Boltzmann equation in r2SCAN+U run on Ni₂CaF₆ (P3̄1m) finished: share of the lattice thermal conductivity that is tunnelling between modes in r2SCAN+U at 300 K = 4.92 %, mean width of the phonons, as a share of their frequency, in r2SCAN+U at 300 K = 1.7 %